Computed values

compound, symmetry, functional, result
MgVCoRu, "F-43m, No. 216", r2SCAN, interband ε_2 at 0.5 eV 57; interband ε_2 at 0.75 eV 44; interband ε_2 at 1 eV 39; interband ε_2 at 1.25 eV 38; interband ε_2 at 1.5 eV 39; interband ε_2 at 2 eV 46
LiSc2Mg5, "I4/mmm, No. 139", r2SCAN, interband ε_2 at 3 eV 14; interband ε_2 at 5 eV 1.6